First-principles data

r²SCAN gives Ni2Pd8Cu [C2/m, no. 12] a plasma energy of 4.44 eV, a vF,rms of 3.90 ×10⁵ m/s, a product of electrical resistivity ρ and carrier mean free path λ of 13.0 ×10⁻¹⁶ Ω m², a smallest principal plasma frequency of 4.29 eV, an ωp,max of 4.71 eV and a ρ × λ (best axis) of 12.2 ×10⁻¹⁶ Ω m².
r²SCAN predicts that PtIn5 [P21/m, no. 11] has a plasma energy of 5.60 eV, a vF,rms of 8.49 ×10⁵ m/s, a product of electrical resistivity ρ and carrier mean free path λ of 14.2 ×10⁻¹⁶ Ω m², a smallest principal plasma frequency of 4.88 eV, an ωp,max of 6.74 eV and a ρ × λ (best axis) of 10.2 ×10⁻¹⁶ Ω m².
r²SCAN gives Ta6NbRu3 [P21/m, no. 11] a plasma energy of 3.91 eV, a vF,rms of 4.48 ×10⁵ m/s, a product of electrical resistivity ρ and carrier mean free path λ of 15.7 ×10⁻¹⁶ Ω m², a smallest principal plasma frequency of 3.66 eV, an ωp,max of 4.27 eV and a ρ × λ (best axis) of 13.4 ×10⁻¹⁶ Ω m².
r²SCAN gives Ta2CoNiIr2Zn2 [P-4m2, no. 115] a plasma energy of 3.42 eV, a vF,rms of 3.79 ×10⁵ m/s, a product of electrical resistivity ρ and carrier mean free path λ of 16.3 ×10⁻¹⁶ Ω m², a smallest principal plasma frequency of 3.40 eV, an ωp,max of 3.46 eV and a ρ × λ (best axis) of 16.3 ×10⁻¹⁶ Ω m².
r²SCAN+rVV10 predicts that InSn3Bi [Pnma, no. 62] has a plasma energy of 4.64 eV, a vF,rms of 6.83 ×10⁵ m/s, a product of electrical resistivity ρ and carrier mean free path λ of 17.5 ×10⁻¹⁶ Ω m², a smallest principal plasma frequency of 4.49 eV, an ωp,max of 4.89 eV and a ρ × λ (best axis) of 16.0 ×10⁻¹⁶ Ω m².
r²SCAN gives TiPd4Al5 [P4/mmm, no. 123] a plasma energy of 5.23 eV, a vF,rms of 6.79 ×10⁵ m/s, a product of electrical resistivity ρ and carrier mean free path λ of 12.9 ×10⁻¹⁶ Ω m², a smallest principal plasma frequency of 4.91 eV, an ωp,max of 5.38 eV and a ρ × λ (best axis) of 11.9 ×10⁻¹⁶ Ω m².
r²SCAN predicts that Ti4SnC2S [P-6m2, no. 187] has a plasma energy of 3.17 eV, a vF,rms of 3.41 ×10⁵ m/s, a product of electrical resistivity ρ and carrier mean free path λ of 18.5 ×10⁻¹⁶ Ω m², a smallest principal plasma frequency of 2.46 eV, an ωp,max of 3.47 eV and a ρ × λ (best axis) of 15.4 ×10⁻¹⁶ Ω m².
r²SCAN predicts that CaLaNi6Pt2B2 [P6/mmm, no. 191] has a plasma energy of 3.69 eV, a vF,rms of 4.46 ×10⁵ m/s, a product of electrical resistivity ρ and carrier mean free path λ of 17.0 ×10⁻¹⁶ Ω m², a smallest principal plasma frequency of 3.10 eV, an ωp,max of 4.65 eV and a ρ × λ (best axis) of 11.4 ×10⁻¹⁶ Ω m².